Computed values

Compound, Case, Method, Remark, ⁷⁵As isotropic hyperfine coupling constant a_iso [MHz], Axial component T of the As-75 hyperfine tensor (A∥ = a_iso + 2T) [MHz]
GaAs, "vanadium substituting for Ga, charge 0, spin 1, about Td symmetry, nucleus: As with 4 Ga at 2.45 to 2.46 Å, 6.18 Å from the atom with the most spin, mean of 12 alike", DD-PBE0 on HSE06 geometries, the isotropic part lacks core polarization, -0.19, -0.57